{"compound": "thermal atomic layer deposition of Mo on Mo(111) from MoO2Br2 and B2H6, with MoO2Br2 dosed first", "system": "doses: 10 Pa for 2 s then 100 Pa for 10 s, with 5 s purges", "method": "a mean-field microkinetic model on r²SCAN+rVV10//rev-vdW-DF2 (worse than guessing on published processes)", "remark": "this model missed its lab check; a real surface may go on oxidising; saturation is unsure, as dense layers rebuild the surface; no growth of Mo, with solid B2O3 favoured; that may be false, as this functional puts deposition too far uphill", "net per-cycle Mo growth at 100 °C [atoms/nm²]": 0.00}
{"compound": "thermal ALD of MoSi2 on Si-terminated hexagonal MoSi2(10-11) from Mo(N(CH3)2)4, then SiHCl3, then H2", "system": "doses: 10 Pa for 2 s then 100 Pa for 10 s then 100 Pa for 10 s, with 5 s purges", "method": "a mean-field microkinetic model on optB88-vdW//rev-vdW-DF2 (worse than guessing on published processes)", "remark": "this model missed its lab check; growth from the precursor alone may be false; the model has no sink for the precursor's carbon, so any that stays limits growth; saturation is unsure, as dense layers rebuild the surface; unlimited, CVD-like growth from an endless supply of gas, off the film's composition, with solid Si3N4 favoured; the precursor alone deposits more if its residues can form a compound", "net per-cycle Mo growth at 400 °C [atoms/nm²]": 37, "net per-cycle Si growth at 400 °C [atoms/nm²]": 2.9}
{"compound": "Mo3Si-on-Mo3Si(110) thermal ALD (Si termination, Mo(N(CH3)2)4 first, Si2H6 second)", "system": "doses: 10 Pa for 2 s then 100 Pa for 10 s, with 5 s purges", "method": "a mean-field microkinetic model on rev-vdW-DF2 (worse than guessing on published processes)", "remark": "this model missed its lab check; growth from the precursor alone may be false; the model has no sink for the precursor's carbon, so any that stays limits growth; saturation is unsure, as dense layers rebuild the surface; unlimited, CVD-like growth from an endless supply of gas, off the film's composition, with solid C favoured; the precursor alone deposits more if its residues can form a compound", "net per-cycle Mo growth at 200 °C [atoms/nm²]": 0.21, "net per-cycle Si growth at 200 °C [atoms/nm²]": 0.43}
{"compound": "MoOCl4/(CH3)2NNH2 thermal ALD of Mo2N on Mo/N-terminated β-Mo2N(001)", "system": "doses: 10 Pa for 2 s then 100 Pa for 10 s, with 5 s purges", "method": "a mean-field microkinetic model on r²SCAN+rVV10//rev-vdW-DF2 (worse than guessing on published processes)", "remark": "this model missed its lab check; the model lacks some of a nitride's states, so a lack of growth may be false; no growth of Mo2N, with solid MoO2 favoured; that may be false, as this functional puts deposition too far uphill", "net per-cycle Mo growth at 300 °C [atoms/nm²]": 0.00, "net per-cycle N growth at 300 °C [atoms/nm²]": 0.00, "net per-cycle Mo growth at 400 °C [atoms/nm²]": 0.00, "net per-cycle N growth at 400 °C [atoms/nm²]": 0.00}
{"compound": "thermal ALD of Mo5Si3 on Si-terminated Mo5Si3(110) from MoF5, then SiH2I2", "system": "doses: 10 Pa for 2 s then 100 Pa for 10 s, with 5 s purges", "method": "a mean-field microkinetic model on optB88-vdW//rev-vdW-DF2 (worse than guessing on published processes)", "remark": "this model missed its lab check; growth from the precursor alone may be false; some by-products' volatility is assumed; saturation is unsure, as dense layers rebuild the surface; self-limited growth, off the film's composition; the outcome rests on a by-product's vapour pressure, which is very unsure", "net per-cycle Mo growth at 200 °C [atoms/nm²]": 0.27, "net per-cycle Si growth at 200 °C [atoms/nm²]": 0.54}